DFT-r2SCAN run on Ga₂Pt₈Ge (space group #12) finished: imaginary part of the interband dielectric function at 0.5 eV = 81, imaginary part of the interband dielectric function at 0.75 eV = 55, imaginary part of the interband dielectric function at 1 eV = 47, imaginary part of the interband dielectric function at 1.25 eV = 37, imaginary part of the interband dielectric function at 1.5 eV = 28, imaginary part of the interband dielectric function at 2 eV = 21
DFT-r2SCAN run on GaInCu (space group #129) finished: imaginary part of the interband dielectric function at 0.5 eV = 91, imaginary part of the interband dielectric function at 0.75 eV = 48, imaginary part of the interband dielectric function at 1 eV = 27, imaginary part of the interband dielectric function at 1.25 eV = 17, imaginary part of the interband dielectric function at 1.5 eV = 15, imaginary part of the interband dielectric function at 2 eV = 40